Computed values

With r²SCAN+rVV10, we obtain for a free-standing (11-20) film of 10 cation layers cut from wurtzite (P63mc) AlN (with 4 H2O taken up on each face per 27 Å² cell) (remark: not checked against measurements; some molecules are loosely bound and turn easily; sensitive to the arrangement of H) a Δ(E_vac − E_VBM) relative to the bare film (bulk VBM, mean of the two faces) of -0.24 eV.
Calculations on the reaction TaCl5* → TaCl4* + Cl* on Al-terminated Al3Ta(110) precovered with 4.3 I per nm² (1.4 nm² cell) with optB88-vdW//rev-vdW-DF2 (remark: the same calculation in rev-vdW-DF2 missed its lab check on clean surfaces' barriers; any barrier to entering the layer is left out) yield an energy of the activated complex relative to the reactant in the gas phase of -0.36 eV.
With r²SCAN+rVV10, we obtain for the reaction O-Zr(NEtMe)3* → O-Zr(NEtMe)(NMeCHMe)* + HNEtMe (hydrogen transfer between ligands; following O-H* + Zr(NEtMe)4 → O-Zr(NEtMe)3* + HNEtMe; the grafted Zr is bonded to one O and one OH of the surface) on α-cristobalite SiO₂(101) surface with 4.9 single silanol groups/nm² (1.63 nm² cell) a TS bond length of the new H-N bond of 1.34 Å, a TS bond length of the new Zr-C bond of 2.38 Å, a saddle-point distance R(C···H) of the bond broken in the reaction of 1.46 Å, a saddle-point distance R(Zr···N) of the bond broken in the reaction of 2.25 Å and a lower bound on the imaginary barrier frequency ω‡ of 1367 cm-1.
Calculations on perovskite (BaTiO₃)_8 containing 2 Ba-site Na and 2 Ti-site Nb (one quasi-random cell, stress-free, space group Cm, pseudocubic axes a ≤ b ≤ c, single domain at 0 K and fixed strain) with PBEsol (remark: the same calculation in r2SCAN+rVV10 missed its lab check; seems to include a switch that may be irreversible; the cell is polar, so this may be a frozen ferroelectric's response) yield an effective dielectric constant along the b axis over a ±1 MV/cm field range of 219, an induced polarization along b at 1 MV/cm (stiffer sense) of 8.94 μC cm⁻², a stored energy density at 1 MV/cm along the b axis for the stiffer field polarity of 4.01 J/cm³, a field-induced polarization at 1 MV/cm along b in the softer sense of 29.61 μC cm⁻² and a b-axis energy storage density (ESD) at 1 MV/cm in the softer sense of 5.04 J/cm³.
Calculations on a Cl atom (bonded to Ga of the surface; accepting 3 H bonds from O) of reacted SiMe3Cl (split into C3H9Si (on O) and Cl (on Ga)) on hydroxylated (010) surface of β-Ga₂O₃ with OH densities of 5.8 nm⁻² (terminal) and 5.8 nm⁻² (bridging) (coverage 0.73 per nm²) with r²SCAN ΔSCF on r²SCAN+rVV10 geometries (remark: its lab check passed, but had no case like this; other products may be lower) yield a Cl 2p3/2 binding energy (referenced to the vacuum level of the adsorbate-free surface, calibrated to one measured line) of 203.41 eV.
Calculations on a Ga atom (bonded to 4 O; 2.75 Å from the defect) at interstitial H (charge -1; as H on metal; nearest metals Ga at 1.6 Å, In at 2.1 Å, Ga at 2.8 Å, Ga at 2.8 Å and Ga at 2.8 Å) in In-Ga-O in the amorphous phase (In:Ga at. ratio 1:2) with LAK on r²SCAN geometries (remark: such values missed their lab check; a learned potential made the glass; usually not the lowest form at this charge) yield a ⁷¹Ga C_Q of 25.6 MHz.
Calculations on an O atom (bonded to 2 Ga and 2 Zn; 3.12 Å from the defect) at interstitial H (charge -1; as a hydroxyl; nearest metals Ga at 2.4 Å, Ga at 2.6 Å, Zn at 2.7 Å, Ga at 3.0 Å and Ga at 3.2 Å) in Ga-Zn-O in the amorphous phase (Ga:Zn at. ratio 5:1) with LAK on r²SCAN geometries (remark: such values missed their lab check; a learned potential made the glass; metals trap two of the electrons; includes a lasting rearrangement of the glass) yield an electric quadrupole coupling constant C_Q of the O-17 nucleus of -3.13 MHz.
With r²SCAN on HSE06 geometries, we obtain for the titanium-yttrium pair (Ti_Zr–Y_Zr) in monoclinic ZrO₂ (space group P2₁/c) (charge 0, spin 1/2, about C1 symmetry, nucleus: O with 1 Ti at 1.86 Å, 1 Zr at 2.14 Å and 1 Y at 2.47 Å, 2.33 Å from the atom with the most spin) (remark: a lower, rearranged state exists; in a test radical the isotropic part was over 25% off the all-electron value) a ¹⁷O hyperfine coupling (A_xx + A_yy + A_zz)/3 of -38.9 MHz and a ¹⁷O dipolar hyperfine coupling T (A∥ = a_iso + 2T) of -35.2 MHz.
Calculations on arsenic replacing oxygen in wurtzite BeO (charge -1) with r²SCAN + T-matrix (remark: not checked against measurements; the defect's scattering is probably a little low; a charged defect's resonance can depend on the cell's size; the change in the bonds probably reaches beyond the atoms calculated) yield a ν_res, lowest resonant scattering frequency of phonons, sharp or broad, from phase shifts of 5.4 THz.
Calculations on a capacitor stack at 0 V (film: wurtzite Ga₀.₆₇Sc₀.₃₃N (0001), both electrodes: Re (0001)) (8 cation planes thick, ordered alloy with zigzag chains of the rarer cation, hcp Re strained to fit the film, single domain) with LDA on r²SCAN+rVV10 geometries (remark: not checked against measurements; an interface reacted) yield an electric field in the film perpendicular to the interfaces (positive in the polarisation direction) of 0.6 MV/cm.
Calculations on an ordered monolayer of the phosphonic acid C11H25O3P (R-PO(OH)2 → RPO3H* + H*, R = undecyl, H* on a surface anion) on bare (10-10)-oriented GaN surface with optB88-vdW on rev-vdW-DF2 geometries (remark: not checked against measurements; a small difference, which magnifies errors; at one density or more, protons moved, so the layer isn't quite the equation's product) yield a ΔE per added molecule (2.43 → 3.04 molecules/nm², ΔE < 0 favorable) of -6.8 eV and a ΔE per added molecule (3.04 → 4.06 molecules/nm², ΔE < 0 favorable) of -3.2 eV.
With PBEsol on HSE06 geometries, we obtain for an N vacancy (charge +1; 0.4 Å into the amorphous Si4O5N2 from the interface; nearest its centre are O at 0.1 Å, Si at 1.6 Å and Si at 1.8 Å) in a stack of Si₄O₅N₂ layer on the (001) surface of silicon (remark: atoms' shifts narrowly missed their lab check; one small model of the interface; atoms move off their sites) a defect-induced initial-state O 1s core-level shift for one atom 0.1 Å from the defect center of 2.17 eV, a defect-induced initial-state Si 2p core-level shift for one atom 1.6 Å from the defect center of 1.27 eV, a defect-induced initial-state Si 2p core-level shift for one atom 1.8 Å from the defect center of 1.23 eV, a defect-induced initial-state Si 2p core-level shift for one atom 1.9 Å from the defect center of 1.08 eV, a defect-induced initial-state N 1s core-level shift for one atom 2.4 Å from the defect center of 0.82 eV and a defect-induced initial-state N 1s core-level shift for one atom 2.6 Å from the defect center of 0.69 eV.
Calculations on cobalt replacing hafnium in HfZrO₄ (space group Pc) (polar orthorhombic phase, Hf and Zr in alternate (001) planes, charge -3, spin 1, about C1 symmetry, nucleus: Co with 3 O at 2.02 to 2.09 Å, part of the defect and with the most spin) with PBEsol on HSE06 geometries yield a site spin magnetisation (Voronoi-cell integration) of 1.990 electrons.
With HSE06-D3//r²SCAN+rVV10, we obtain for O₂/H₂S-precovered zinc-blende ZnS(110) (one H₂S per top Zn, 33% split into SH and H) (coverage 0.82 per nm², reacted: split into OH2 (with H2 from the surface, on Zn) and O (on S), 1 O-O bond opened) (remark: not checked against measurements; other products may be lower) a reactive adsorption energy from the gas (negative if exothermic) of -2.74 eV.
Calculations on an S atom (in ClOS; bonded to O and Cl, and to O of the surface) of reacted SOCl2 (split into ClOS (on Hf and O) and Cl (on Hf)) on clean monoclinic HfO₂(-111) surface (coverage 0.76 per nm²) with r²SCAN ΔSCF on r²SCAN+rVV10 geometries (remark: its lab check passed, but had no case like this; other products may be lower; less sure, as electrons probably drifted into a level that the hole pulls down) yield a S 2p3/2 binding energy (referenced to the vacuum level of the adsorbate-free surface, calibrated to one measured line) of 172.61 eV.
Calculations on vacancy-mediated migration of tungsten in IrAl (space group Pm-3m) (on Al's site, paired with a vacancy of Al) with PBEsol on r²SCAN geometries (remark: not checked against measurements; may not be converged with the cell's size) yield a solute–vacancy binding energy (positive = attractive) of 0.47 eV.
Calculations on the elementary step CoH(PF₃)₄* → Co(PF₃)₄* + H* on the Si-terminated (111) surface of CoSi₂ at a preadsorbed Si coverage of 6.1 nm⁻² (1.49 nm² cell) with r²SCAN+rVV10//rev-vdW-DF2 (remark: this method puts whole depositions too far uphill; the surface itself rearranges) yield an energy of reaction with all species adsorbed separately of -1.58 eV.
With r²SCAN+rVV10, we obtain for the band of the antisymmetric La-O stretch of OH bonded to three La (mixed with the bend of OH bonded to three La; 4 modes per cell) on hydroxylated h-La₂O₃(0001) (10.0 OH nm⁻²) (1.2 nm² cell) (remark: one of several forms of this termination; less sure, as it couples to atoms that were held) a share of the assigned vibration in the band of 51 %.
With r²SCAN, we obtain for an In atom (bonded to 6 O; 3.64 Å from the defect) at an O vacancy holding one H (charge -1; as H on metal; the missing O was bonded to 1 Ga and 2 Zn; nearest metals Zn at 1.6 Å, Ga at 1.6 Å, Zn at 2.6 Å, Zn at 2.7 Å and Zn at 3.4 Å) in amorphous In-Ga-Zn-O (In:Ga:Zn = 2:1:1) (remark: such values missed their lab check, which had only other elements; a learned potential made the glass; it may ionize in a larger cell; metals trap two of the electrons, and in HSE06 such forms are almost never as stable as charge +1) a C_Q (e²qQ/h) of ¹¹⁵In of -116 MHz and an electric-field-gradient (EFG) asymmetry η of 0.63.
Calculations on the reaction Rh(CH2CHCH2)(CO)2* → Rh(CH2CHCH2)(CO)* + CO* on Rh(211) precovered with 1.9 CH2CHCH2 per nm² (1.07 nm² cell) with r²SCAN+rVV10//rev-vdW-DF2 (remark: the same calculation in rev-vdW-DF2 missed its lab check on clean surfaces' barriers; the layer rearranges into a higher form than its reference, and a lower one may exist; the slab's lower magnetic state isn't used) yield a barrier height from the adsorbed reactant to the transition state of 0.24 eV, an energy of the activated complex relative to the reactant in the gas phase of -3.85 eV and a change in transition-state energy from the clean surface, with both energies relative to the gas of 0.92 eV.
With PBE0-D3(BJ)/SMD//B3LYP-D4, we obtain for the aqueous cleavage of the Si-Sb bond of SiH2(OH)-SbH2 (a cluster model of antimony-doped silicon) by HF with H3O⁺ (3 further explicit waters, etchant at 1 mol/L, its parts already together, associative path) (remark: this method missed its lab check) a ΔG‡ at 25 °C (maximum rise in G from the reactants or any prior minimum) of 79.4 kJ/mol and a log₁₀(k_TST/s⁻¹) per bond (25 °C, [preassociated etchant] = 1 M) of -1.1.
With r²SCAN, we obtain for a free-standing [001] nanowire (d = 0.49 nm) of Cu₃Al (space group Pmmn) (with the a axis shorter than b, 7 atoms per repeat, as Al2Cu5) (remark: not checked against measurements; partly reconstructed from the ideal cut; magnetic here, unlike the bulk, perhaps spuriously) a formation energy per atom relative to the bulk compound at 0 K (chemical potential of excess atoms taken from aluminum metal) of 1.211 eV/atom and a surface energy per nominal area at 0 K (excess atoms referenced to Al metal) of 1.97 J/m^2.
With r²SCAN+rVV10, we obtain for a freestanding (001)-oriented ZrO₂ thin film 6 cation layers thick, cut from the ferroelectric orthorhombic Pca2_1 phase (polar axis c, 1×2 cell, with 2 × (OH⁻ added on the positive face and H⁺ added on the negative face), doped with 2 Gd for Zr and 1 O vacancy per 53 Å² cell, dopants in the outermost cation layer at the polarization's positive face) (remark: not checked against measurements; includes a lasting rearrangement of the host) a mean effective co-ordination number of gadolinium of 5.9, an average Gd bond length of 2.325 Å, an avg. Gd partial charge (Bader) of 2.15 e, a min. Gd–Gd pair distance of 3.70 Å, a closest Gd-to-O-vacancy distance of 2.45 Å and an average change in the vectors between bonded atoms far from any dopant of 0.02 Å.
With CCSD(T)//ωB97X-D3(BJ), we obtain for the gas-phase protolysis BBr3 + HN(CH3)2 → BBr2N(CH3)2 + HBr (remark: the same calculation in ωB97M-V missed its lab check on activation energies; its basis overbinds saddles with such heavy atoms, so the barrier is probably too low) a H(TS) − H(separated reactants) at 298 K on the singlet (S = 0) surface of -29.4 kJ/mol.
Calculations on the gas-phase dissociative electron attachment e⁻ + Ti(SiMe3)(OMe)3 → Ti(OMe)3 + SiMe3⁻ with B2GP-PLYP-D3(BJ)//ωB97X-D3(BJ) (remark: not checked against measurements) yield a thermodynamic threshold (T = 0 K) of 1.40 eV.
Calculations on a surface Ir atom (bonded to 9 Ir, and to Cl of the adsorbate; 1.2 Å below the adsorbate-free surface's top heavy atom) beside intact adsorbed AlMeCl2 on Ir(111), with a quarter layer of O in fcc hollows (2×2) (coverage 0.98 per nm²) with PBEsol ΔSCF on r²SCAN+rVV10 geometries (remark: its lab check passed, but had no case like this; at best metastable, as a reacted form is lower) yield an Ir 4f7/2 core-level binding energy (CLBE, Fermi-level reference, aligned to one measured peak) of 60.47 eV and an Ir 4f7/2 BE shift from the substrate signal of -0.34 eV.
With r²SCAN, we obtain for an O atom (bonded to 2 In and 1 Zn; 3.59 Å from the defect) at an O vacancy with one H 2.3 Å away (charge -1; as H on metal; the missing O was bonded to 3 In; the metals nearest to the vacant site are In at 1.5 Å, In at 1.9 Å, In at 2.3 Å, In at 3.1 Å and In at 3.5 Å) in amorphous In-Ga-Zn-O (In:Ga:Zn = 10:1:1) (remark: such values missed their lab check; a learned potential made the glass; it may ionize in a larger cell; metals trap two of the electrons, and in HSE06 such forms are almost never as stable as charge +1) an electric quadrupole coupling constant C_Q of the O-17 nucleus of 4.02 MHz and an electric-field-gradient (EFG) asymmetry η of 0.70.
With LAK on r²SCAN geometries, we obtain for a Ga atom (bonded to 4 O and 1 H; to 4 O without the defect; 1.83 Å from the defect) at an O vacancy holding one H (charge -1; as H on metal; the missing O was bonded to 2 Ga and 1 Zn; nearest metals Ga at 1.4 Å, Zn at 1.9 Å, Ga at 2.3 Å, Ga at 3.0 Å and Zn at 3.4 Å) in InGaZnO₄ in the amorphous phase (remark: such values missed their lab check; a learned potential made the glass; it may ionize in a larger cell; metals trap two of the electrons, and in HSE06 such forms are almost never as stable as charge +1; the sign means little, as η is near 1) a ⁷¹Ga C_Q of 12.2 MHz.
Calculations on diffusion of the pair of substitutional Zn and a vacancy on Si sites along the (131) twin boundary in C54 TiSi2 (with a the shortest axis and c the longest) with PBEsol (remark: not checked against measurements) yield an energy barrier to migration along [10-1] of 1.42 eV, a migration energy barrier for the in-plane direction perpendicular to [10-1] of 1.81 eV, a lowest-direction migration energy relative to bulk of 0.50 eV and a migration barrier in the easiest direction minus the bulk's, plus the segregation energy of -1.16 eV.
With ωB97M-V//r²SCAN+rVV10, we obtain for the reaction Ga* + 3 F* + Zn(C2H5)2(g) → Ga vacancy + GaF2(C2H5)(g) + ZnF(C2H5)(g) at a top Ga atom (originally bonded to 5 F) on amorphous GaF3 (1.39 nm² cell) (remark: r2SCAN+rVV10 missed its lab check on which materials etch; one site of one small amorphous model) a ΔE_overall per atom removed of 2.25 eV.
Calculations on Al on Ge's site next to N on O's site in rutile GeO2 (space group P42/mnm) (charge +1, spin 1/2, about C1 symmetry, nucleus: N with 1 O at 1.42 Å, 1 Al at 1.89 Å and 1 Ge at 1.94 Å, part of the defect and with the most spin) with DD-PBE0 on HSE06 geometries (remark: this charge is never the stable one) yield an isotropic part of the nitrogen-14 hyperfine tensor of 38.8 MHz, an axial part b of the ¹⁴N hyperfine interaction (A∥ = a_iso + 2b) of 42.5 MHz, a ¹⁴N nuclear quadrupole coupling constant of -6.54 MHz and a site spin magnetisation (Voronoi-cell integration) of 0.791 electrons.
Calculations on the silicon-vacancy pair (Si_As–v_As) in zinc-blende GaAs (space group F-43m) (net spin 1 μB at charge +1 and 0 μB at charge 0) with HISS (remark: one charge is never the lowest (negative U); this method missed its lab check) yield a (0/+) donor level above the valence band of 0.42 eV and a (0/+) donor level below the conduction band of 1.30 eV.